Relaxed structures from a DFT study of S on Sb's site at the Ga core of the 30° Shockley partial in GaSb (F-43m)

They can include metastable forms and reference structures, such as a clean host or a free molecule. Learned potentials proposed many of the starting structures, and made any amorphous part.

The defect in the perfect supercell (Ga288SSb287, charge -1), relaxed in r2SCAN:
576
Lattice="22.5373 -21.2484 0 22.5373 21.2484 0 0 0 17.3492" pbc="T T T"
Sb 22.534 -18.593 0.001
Ga 25.039 -17.7 0
Sb 17.527 -15.056 0.002
Sb 25.047 -15.045 0.002
Ga 20.03 -14.168 0.002
Ga 27.551 -14.144 0.001
Sb 12.52 -11.51 0.002
Sb 20.033 -11.511 0.003
Sb 27.559 -11.492 0.007
Ga 15.024 -10.624 0.003
Ga 22.538 -10.624 0.005
Ga 30.038 -10.524 0.023
Sb 15.023 -7.968 0.003
Sb 22.536 -7.968 0.008
Ga 10.016 -7.079 0.002
Ga 17.528 -7.083 0.004
Ga 25.043 -7.088 0.016
Sb 10.015 -4.423 0.001
Sb 17.53 -4.427 0.004
Sb 25.048 -4.43 0.013
Ga 27.56 -3.553 0.019
Ga 34.959 -3.565 0.023
Ga 5.005 -3.534 0
Ga 12.52 -3.537 0.002
Ga 20.036 -3.544 0.006
Sb 5.007 -0.877 0.001
Sb 12.52 -0.88 0.001
Sb 20.036 -0.888 0.003
Sb 27.55 -0.892 0.012
Sb 35.045 -0.906 0.006
Sb 42.559 -0.892 0
Ga 7.511 0.014 0
Ga 15.025 0.003 0.001
Ga 22.542 -0.004 0.007
Ga 30.054 -0.001 0.015
Ga 37.543 -0.016 0.001
Ga 45.064 -0.001 -0.001
Sb 37.557 2.645 0.001
Sb 7.515 2.671 0.001
Sb 22.54 2.653 0.001
Sb 30.048 2.655 0.007
Ga 25.045 3.539 0.004
Ga 32.553 3.538 0.004
Ga 40.058 3.535 0.001
Sb 10.017 6.223 -0.001
Sb 25.043 6.196 0
Sb 32.553 6.196 0.002
Ga 27.547 7.084 0.001
Ga 35.057 7.081 0.002
Sb 27.546 9.74 -0.001
Ga 30.05 10.626 0.001
Sb 30.049 13.283 0
Ga 25.037 14.169 -0.001
Sb 25.038 16.826 -0.001
Sb 30.143 -7.893 0.077
Sb 32.513 -4.54 0.076
Sb 33.7 -7.894 2.082
Sb 13.76 6.233 2.135
Sb 18.743 13.281 2.134
Ga 21.28 -17.708 2.17
Sb 21.284 -15.052 2.171
Sb 28.8 -15.039 2.169
Ga 16.275 -14.167 2.17
Ga 23.788 -14.163 2.17
Sb 16.276 -11.51 2.171
Sb 23.789 -11.509 2.175
Sb 31.306 -11.484 2.16
Ga 11.269 -10.623 2.171
Ga 18.781 -10.625 2.172
Ga 26.291 -10.615 2.173
Ga 33.792 -10.526 2.176
Sb 11.268 -7.966 2.17
Sb 18.779 -7.969 2.174
Sb 26.265 -7.964 2.2
Ga 13.773 -7.081 2.172
Ga 21.284 -7.085 2.178
Ga 28.773 -7.094 2.175
Ga 36.212 -7.104 2.175
Sb 6.258 -4.421 2.168
Sb 13.772 -4.424 2.171
Sb 21.288 -4.429 2.176
Sb 28.802 -4.431 2.193
Sb 36.287 -4.441 2.16
Ga 38.784 -3.552 2.168
Ga 8.762 -3.534 2.169
Ga 16.278 -3.541 2.172
Ga 23.794 -3.547 2.179
Ga 31.303 -3.516 2.175
Sb 1.245 -0.884 2.168
Sb 8.763 -0.876 2.168
Sb 16.279 -0.885 2.168
Sb 23.793 -0.889 2.176
Sb 31.287 -0.862 2.199
Sb 38.804 -0.894 2.169
Ga 3.75 0.006 2.169
Ga 11.268 0.012 2.167
Ga 18.785 -0.002 2.171
Ga 26.299 -0.004 2.179
Ga 33.795 -0.003 2.172
Ga 41.306 -0.006 2.169
Sb 3.755 2.662 2.169
Sb 11.267 2.67 2.164
Sb 18.784 2.654 2.166
Sb 26.296 2.654 2.174
Sb 33.804 2.654 2.174
Sb 41.313 2.651 2.169
Ga 21.289 3.539 2.169
Ga 28.799 3.543 2.176
Ga 36.306 3.538 2.17
Ga 6.259 3.555 2.169
Ga 13.766 3.57 2.152
Sb 21.288 6.196 2.163
Sb 28.798 6.199 2.171
Sb 36.309 6.195 2.171
Ga 8.763 7.114 2.169
Ga 16.273 7.089 2.156
Ga 23.792 7.082 2.168
Ga 31.302 7.083 2.171
Sb 16.272 9.742 2.155
Sb 23.79 9.739 2.164
Sb 31.302 9.74 2.169
Ga 18.774 10.627 2.155
Ga 26.294 10.626 2.167
Sb 26.293 13.283 2.166
Ga 21.255 14.164 2.15
Ga 28.796 14.17 2.168
Sb 21.273 16.82 2.163
Ga 23.778 17.708 2.166
Sb 22.535 -18.591 4.338
Ga 25.039 -17.702 4.338
Sb 17.527 -15.053 4.34
Sb 25.042 -15.047 4.339
Ga 20.031 -14.167 4.34
Ga 27.546 -14.154 4.338
Sb 12.521 -11.509 4.34
Sb 20.031 -11.511 4.343
Sb 27.549 -11.5 4.34
Ga 15.025 -10.623 4.341
Ga 22.535 -10.624 4.344
Ga 30.054 -10.605 4.332
Sb 15.025 -7.967 4.342
Sb 30.048 -7.952 4.349
Ga 10.016 -7.079 4.338
Ga 17.531 -7.084 4.345
Ga 32.568 -7.093 4.318
Sb 10.014 -4.422 4.338
Sb 17.531 -4.428 4.341
Sb 32.537 -4.431 4.348
Sb 40.056 -4.43 4.331
Ga 35.041 -3.553 4.331
Ga 5.003 -3.537 4.336
Ga 12.519 -3.536 4.338
Ga 20.037 -3.545 4.345
Ga 27.547 -3.543 4.346
Sb 5.005 -0.881 4.337
Sb 12.519 -0.879 4.336
Sb 20.037 -0.889 4.34
Sb 35.05 -0.893 4.339
Sb 42.564 -0.887 4.337
Ga 7.509 0.008 4.337
Ga 15.023 0.01 4.331
Ga 22.543 -0.005 4.345
Ga 37.551 -0.006 4.337
Ga 45.068 0.001 4.337
Sb 7.511 2.663 4.337
Sb 15.021 2.668 4.32
Sb 22.541 2.652 4.339
Sb 37.558 2.652 4.339
Ga 17.529 3.542 4.331
Ga 25.046 3.538 4.343
Ga 32.553 3.542 4.343
Ga 40.061 3.538 4.338
Ga 10.015 3.554 4.335
Sb 10.015 6.208 4.331
Sb 17.528 6.197 4.323
Sb 25.044 6.195 4.337
Sb 32.554 6.199 4.341
Ga 12.519 7.1 4.319
Ga 20.032 7.084 4.328
Ga 27.548 7.082 4.342
Ga 35.058 7.083 4.34
Sb 20.032 9.74 4.323
Sb 27.547 9.739 4.337
Sb 12.514 9.752 4.308
Ga 15.017 10.629 4.324
Ga 22.535 10.625 4.33
Ga 30.05 10.626 4.338
Sb 15.01 13.282 4.308
Sb 22.524 13.282 4.319
Sb 30.05 13.283 4.336
Ga 17.512 14.162 4.318
Ga 25.03 14.168 4.328
Sb 25.035 16.824 4.334
Ga 20.021 17.705 4.334
Sb 22.517 -7.969 4.358
Ga 25.017 -7.085 4.361
Sb 25.04 -4.428 4.354
Sb 27.546 -0.885 4.353
Ga 30.043 0.022 4.359
Sb 30.044 2.674 4.356
Ga 21.282 -17.706 6.507
Sb 21.285 -15.05 6.509
Sb 28.799 -15.044 6.506
Ga 16.275 -14.167 6.509
Ga 23.789 -14.162 6.509
Sb 16.276 -11.511 6.51
Sb 23.791 -11.507 6.512
Sb 31.303 -11.501 6.501
Ga 11.268 -10.623 6.508
Ga 18.78 -10.624 6.512
Ga 26.297 -10.619 6.51
Sb 11.266 -7.966 6.508
Sb 18.776 -7.969 6.52
Sb 26.292 -7.964 6.521
Sb 33.806 -7.969 6.494
Ga 13.771 -7.08 6.509
Ga 21.281 -7.085 6.529
Ga 28.8 -7.087 6.521
Ga 36.307 -7.089 6.485
Sb 6.256 -4.423 6.505
Sb 13.771 -4.423 6.508
Sb 21.286 -4.429 6.518
Sb 28.8 -4.429 6.519
Sb 36.302 -4.432 6.5
Ga 8.761 -3.536 6.506
Ga 16.276 -3.54 6.507
Ga 23.793 -3.545 6.521
Ga 31.306 -3.544 6.521
Ga 38.804 -3.547 6.502
Sb 1.248 -0.883 6.506
Sb 8.762 -0.88 6.506
Sb 16.276 -0.884 6.499
Sb 23.791 -0.888 6.518
Sb 31.297 -0.886 6.52
Sb 38.809 -0.89 6.505
Ga 3.752 0.005 6.506
Ga 11.267 0.006 6.505
Ga 18.783 -0.003 6.506
Ga 26.298 -0.004 6.521
Ga 33.802 -0.006 6.51
Ga 41.311 -0.002 6.506
Sb 3.755 2.66 6.507
Sb 11.268 2.661 6.502
Sb 18.783 2.653 6.499
Sb 26.295 2.654 6.516
Sb 33.803 2.652 6.511
Sb 41.315 2.654 6.507
Ga 6.259 3.55 6.506
Ga 13.774 3.543 6.495
Ga 21.288 3.539 6.504
Ga 28.798 3.545 6.527
Ga 36.307 3.538 6.508
Sb 13.775 6.196 6.482
Sb 21.288 6.195 6.497
Sb 28.796 6.202 6.517
Sb 36.309 6.195 6.509
Ga 8.766 7.094 6.503
Ga 16.279 7.081 6.493
Ga 23.792 7.082 6.503
Ga 31.301 7.083 6.51
Sb 16.281 9.736 6.485
Sb 23.792 9.739 6.498
Sb 31.301 9.74 6.508
Ga 11.273 10.629 6.485
Ga 18.783 10.623 6.492
Ga 26.294 10.627 6.503
Sb 18.782 13.279 6.481
Sb 26.29 13.283 6.497
Ga 21.284 14.165 6.494
Ga 28.794 14.169 6.502
Sb 21.281 16.822 6.501
Ga 23.783 17.709 6.504
Ga 32.56 -7.087 8.649
Sb 12.531 9.726 8.641
Sb 15.041 13.275 8.641
Ga 22.533 -21.246 8.675
Sb 22.536 -18.59 8.676
Ga 25.04 -17.702 8.676
Sb 17.529 -15.052 8.678
Sb 25.044 -15.046 8.677
Ga 20.034 -14.164 8.679
Ga 27.549 -14.158 8.676
Sb 12.519 -11.511 8.678
Sb 20.036 -11.508 8.68
Sb 27.551 -11.503 8.68
Ga 15.022 -10.625 8.678
Ga 22.542 -10.622 8.682
Ga 30.058 -10.619 8.675
Sb 15.018 -7.968 8.681
Sb 22.553 -7.966 8.693
Sb 30.056 -7.965 8.695
Ga 10.012 -7.079 8.676
Ga 17.521 -7.082 8.684
Ga 25.068 -7.086 8.705
Sb 10.013 -4.423 8.676
Sb 17.527 -4.425 8.679
Sb 25.05 -4.43 8.691
Sb 32.552 -4.434 8.694
Sb 40.064 -4.43 8.669
Ga 27.56 -3.552 8.693
Ga 35.056 -3.551 8.675
Ga 5.003 -3.537 8.675
Ga 12.518 -3.537 8.677
Ga 20.033 -3.542 8.683
Sb 5.005 -0.881 8.675
Sb 12.518 -0.881 8.675
Sb 20.032 -0.886 8.679
Sb 27.55 -0.894 8.691
Sb 35.054 -0.893 8.679
Sb 42.567 -0.886 8.674
Ga 7.51 0.006 8.675
Ga 15.026 -0.005 8.67
Ga 22.538 -0.001 8.683
Ga 30.061 -0.025 8.704
Ga 37.557 -0.006 8.676
Sb 15.029 2.648 8.661
Sb 30.052 2.639 8.691
Sb 7.511 2.661 8.675
Sb 22.537 2.655 8.677
Sb 37.56 2.651 8.677
Ga 10.017 3.547 8.672
Ga 17.533 3.536 8.668
Ga 25.042 3.541 8.681
Ga 32.552 3.535 8.681
Ga 40.063 3.539 8.677
Sb 10.018 6.201 8.67
Sb 17.536 6.19 8.658
Sb 25.041 6.198 8.675
Sb 32.552 6.193 8.679
Ga 12.527 7.074 8.654
Ga 20.039 7.079 8.665
Ga 27.544 7.089 8.681
Ga 35.056 7.079 8.678
Sb 20.043 9.735 8.657
Sb 27.543 9.745 8.676
Ga 15.032 10.619 8.654
Ga 22.543 10.624 8.666
Ga 30.048 10.627 8.676
Sb 22.546 13.281 8.659
Sb 30.045 13.284 8.674
Ga 17.54 14.162 8.653
Ga 25.045 14.169 8.668
Sb 25.037 16.825 8.674
Ga 20.029 17.706 8.671
Ga 21.284 -17.705 10.846
Sb 21.288 -15.049 10.847
Sb 28.801 -15.043 10.845
Ga 16.274 -14.169 10.847
Ga 23.794 -14.16 10.848
Sb 16.276 -11.512 10.847
Sb 31.31 -11.505 10.843
Ga 11.266 -10.624 10.845
Ga 18.78 -10.624 10.848
Sb 11.263 -7.967 10.845
Sb 18.781 -7.968 10.849
Sb 33.835 -7.989 10.777
Ga 13.767 -7.081 10.848
Ga 36.33 -7.093 10.805
Sb 6.257 -4.422 10.844
Sb 13.77 -4.424 10.846
Sb 36.309 -4.436 10.842
Ga 8.761 -3.536 10.845
Ga 16.275 -3.54 10.848
Ga 38.81 -3.549 10.84
Sb 1.248 -0.882 10.844
Sb 8.762 -0.88 10.845
Sb 16.275 -0.884 10.845
Sb 38.81 -0.891 10.845
Ga 3.753 0.006 10.844
Ga 11.266 0.007 10.845
Ga 18.781 -0.001 10.847
Ga 41.312 -0.003 10.844
Sb 33.803 2.645 10.849
Sb 3.756 2.661 10.845
Sb 11.267 2.663 10.844
Sb 18.782 2.655 10.841
Sb 26.295 2.652 10.849
Sb 41.317 2.654 10.845
Ga 13.78 3.526 10.83
Ga 21.286 3.541 10.845
Ga 36.306 3.532 10.848
Ga 6.26 3.55 10.844
Sb 13.788 6.175 10.812
Sb 21.286 6.197 10.839
Sb 28.797 6.196 10.847
Sb 36.308 6.191 10.847
Ga 8.77 7.09 10.841
Ga 16.288 7.071 10.826
Ga 23.79 7.084 10.843
Ga 31.3 7.082 10.846
Sb 16.298 9.724 10.812
Sb 23.79 9.74 10.84
Sb 31.3 9.739 10.844
Ga 11.285 10.609 10.806
Ga 18.796 10.619 10.825
Ga 26.292 10.63 10.844
Sb 18.808 13.274 10.812
Sb 26.29 13.286 10.843
Ga 21.302 14.167 10.829
Ga 28.794 14.17 10.844
Sb 21.279 16.822 10.843
Ga 23.783 17.71 10.843
Sb 23.797 -11.504 10.85
Ga 26.305 -10.618 10.854
Sb 26.337 -7.964 10.877
Ga 21.289 -7.085 10.855
Ga 28.865 -7.09 10.906
Sb 21.288 -4.428 10.851
Sb 28.809 -4.436 10.872
Ga 31.33 -3.604 10.905
Ga 23.796 -3.545 10.858
Sb 23.791 -0.888 10.851
Sb 31.311 -0.929 10.877
Ga 26.298 -0.006 10.857
Ga 33.803 -0.014 10.853
Ga 28.8 3.537 10.853
Sb 12.562 9.689 12.94
Sb 15.086 13.258 12.939
Ga 22.532 -21.246 13.014
Sb 22.537 -18.59 13.015
Ga 25.042 -17.7 13.015
Sb 17.528 -15.055 13.015
Sb 25.048 -15.045 13.017
Ga 20.032 -14.167 13.015
Ga 27.554 -14.153 13.017
Sb 12.519 -11.511 13.014
Sb 20.034 -11.51 13.016
Sb 27.555 -11.5 13.022
Ga 15.023 -10.624 13.015
Ga 22.54 -10.623 13.019
Ga 30.062 -10.617 13.017
Sb 15.022 -7.968 13.015
Sb 22.545 -7.967 13.021
Ga 32.679 -7.172 13
Ga 10.013 -7.079 13.014
Ga 17.528 -7.083 13.017
Ga 25.055 -7.086 13.033
Sb 10.014 -4.423 13.014
Sb 17.529 -4.427 13.016
Sb 25.049 -4.429 13.026
Sb 40.056 -4.435 13.012
Ga 27.559 -3.552 13.044
Ga 35.054 -3.557 13.016
Ga 5.004 -3.536 13.013
Ga 12.518 -3.537 13.014
Ga 20.035 -3.543 13.019
Sb 5.006 -0.879 13.013
Sb 12.519 -0.881 13.013
Sb 20.035 -0.887 13.015
Sb 27.549 -0.893 13.025
Sb 35.052 -0.899 13.021
Sb 42.565 -0.887 13.013
Ga 7.51 0.009 13.014
Ga 15.024 0.004 13.014
Ga 22.54 -0.003 13.019
Ga 30.056 -0.013 13.032
Ga 37.553 -0.014 13.016
Sb 30.05 2.647 13.02
Sb 37.558 2.645 13.016
Sb 7.512 2.665 13.014
Sb 15.024 2.66 13.011
Sb 22.539 2.654 13.014
Ga 17.53 3.541 13.01
Ga 25.044 3.539 13.017
Ga 32.552 3.536 13.017
Ga 40.06 3.535 13.015
Ga 10.014 3.555 13.014
Sb 10.021 6.211 13.013
Sb 17.531 6.196 13.004
Sb 25.042 6.196 13.012
Sb 32.552 6.194 13.014
Ga 12.539 7.048 12.977
Ga 20.035 7.082 13.007
Ga 27.546 7.084 13.014
Ga 35.056 7.08 13.014
Sb 20.036 9.738 13.004
Sb 27.545 9.741 13.012
Ga 15.05 10.607 12.975
Ga 22.538 10.626 13.008
Ga 30.048 10.626 13.013
Sb 22.534 13.282 13.009
Sb 30.047 13.283 13.013
Ga 17.569 14.161 12.977
Ga 25.037 14.17 13.012
Sb 25.037 16.826 13.012
Ga 20.021 17.707 13.013
Sb 30.12 -7.971 13.105
Sb 32.579 -4.493 13.105
S 34.264 -8.291 14.424
Ga 36.287 -7.171 15.06
Ga 11.344 10.677 15.061
Ga 21.273 -17.716 15.182
Sb 21.282 -15.057 15.183
Sb 28.829 -15.008 15.184
Ga 16.275 -14.168 15.183
Ga 23.787 -14.165 15.184
Sb 16.276 -11.511 15.183
Sb 23.792 -11.51 15.186
Sb 31.336 -11.408 15.2
Ga 11.268 -10.623 15.182
Ga 18.781 -10.625 15.184
Ga 26.297 -10.617 15.193
Sb 11.267 -7.966 15.182
Sb 18.78 -7.969 15.184
Sb 26.309 -7.964 15.199
Ga 13.771 -7.081 15.183
Ga 21.287 -7.085 15.188
Sb 36.225 -4.494 15.199
Sb 6.258 -4.422 15.181
Sb 13.771 -4.424 15.183
Sb 21.288 -4.428 15.187
Sb 28.815 -4.441 15.204
Ga 38.753 -3.604 15.182
Ga 8.762 -3.535 15.182
Ga 16.277 -3.54 15.184
Ga 23.796 -3.546 15.194
Sb 1.253 -0.877 15.182
Sb 8.763 -0.879 15.182
Sb 16.277 -0.884 15.182
Sb 23.793 -0.889 15.188
Sb 31.301 -0.904 15.198
Sb 38.785 -0.93 15.183
Ga 3.758 0.016 15.182
Ga 11.267 0.008 15.182
Ga 18.783 -0.001 15.184
Ga 26.299 -0.005 15.193
Ga 33.798 -0.01 15.192
Ga 41.291 -0.026 15.181
Sb 33.804 2.649 15.185
Sb 41.306 2.637 15.183
Sb 3.767 2.675 15.183
Sb 11.268 2.665 15.18
Sb 18.783 2.655 15.179
Sb 26.295 2.652 15.185
Ga 21.288 3.54 15.182
Ga 28.799 3.539 15.187
Ga 36.306 3.536 15.184
Ga 6.274 3.577 15.182
Ga 13.773 3.551 15.181
Sb 13.771 6.207 15.172
Sb 21.287 6.196 15.177
Sb 28.797 6.197 15.182
Sb 36.309 6.193 15.183
Ga 16.278 7.085 15.171
Ga 23.791 7.082 15.18
Ga 31.301 7.082 15.183
Ga 8.802 7.162 15.183
Sb 16.278 9.739 15.166
Sb 23.79 9.739 15.177
Sb 31.301 9.739 15.181
Ga 18.78 10.624 15.17
Ga 26.293 10.627 15.18
Sb 18.773 13.28 15.171
Sb 26.291 13.283 15.18
Ga 21.277 14.167 15.18
Ga 28.795 14.17 15.181
Sb 21.28 16.823 15.179
Ga 23.785 17.714 15.18
Ga 28.826 -7.105 15.284
Ga 31.33 -3.562 15.284
Ga 32.792 -7.251 16.878
Sb 40.043 -4.436 17.347
Sb 15.026 2.66 17.346
Ga 17.531 3.543 17.346
Ga 10.018 3.564 17.345
Sb 17.529 6.198 17.341
Ga 20.034 7.083 17.344
Ga 12.503 7.154 17.313
Sb 20.032 9.739 17.34
Sb 12.495 9.832 17.326
Ga 15.021 10.627 17.334
Ga 22.536 10.624 17.345
Sb 14.929 13.273 17.325
Sb 22.534 13.281 17.345
Ga 17.456 14.159 17.312
Ga 20.014 17.7 17.344
